First-principles data

BEEF-vdW on rev-vdW-DF2 geometries gives an ordered monolayer of the alkyne C12H5F17 (R-C≡CH → RCC* + ½ H2, R = 1H,1H,2H,2H-perfluorodecyl) on bare Cu(111) substrate (molecular coverage 3.64 nm⁻², 2 per periodic cell) (remark: not checked against measurements) a SAM formation energy per molecule vs the unfunctionalized surface and gas-phase precursor (negative if exothermic) of -1.06 eV and a Φ_bare of 4.97 eV.